When the band of the bend of OH bonded to B and Hf (the higher in wavenumber of 2 such; one mode per cell) at the reacting site after the step B-O-H* + HfCl4 → B-O-HfCl3* + HCl (earlier: BCl3 binds at O-H and loses Cl as HCl, then H2O replaces the grafted group's Cl with OH, releasing HCl (twice)) on (101)-oriented alpha-cristobalite SiO2 with 4.9 Q3 Si-OH surface sites per nm² (1.6 nm² per periodic cell) is calculated with DFT-PBEsol (remark: not checked against measurements; the product may have lower forms; rough, from few k-points), the absolute IR intensity A per cell (E ∥ surface, both directions summed) is 96 km/mol.